Computed values

Compound & Space group & Functional & Remark & E$_{form}$ [eV/atom] \\
\hline
TaWSSe3 & P3m1 & LDA & doubtful: it includes the strain energy of another functional's geometry & -0.79 \\